Calculated properties

monoclinic TaNb₂VO₁₀ in Pm, No. 6, nitrogen-for-oxygen substitution (site 3 of 10), N doping level: 10%; LDA; calculated gap between filled and empty levels 0.000 eV
HgPBr in Cm, sheet, 5 layers; LDA; calculated band gap 0.0 eV